Simulation summary

PbGe3 (P6_3mc) by PET-MAD-S 1.6 (machine-learned potential) => lowest optical phonon at the zone centre (negative if imaginary) 29.26 cm⁻¹